Calculated properties

[DFT (LDA)] Cd₃MnNiZn₃ (Amm2) (remark: doubtful: it includes the strain energy of another functional's geometry): MnNiZn₆–MnNiCd₆ mixing energy (P4/mmm endmembers as reference) = 80.47 meV/atom